| formula | system | theory | remark | solute binding energy relative to a substitutional site in bulk Mo, negative if bound [eV] |
|---|---|---|---|---|
| Zn at the Σ13 (431)[-111] symmetric tilt grain boundary in bcc Mo | substituting for Mo 2.9 Å from the boundary plane, one solute atom per 1.01 nm² | DFT (r2SCAN) | this method missed its lab check | -0.06 |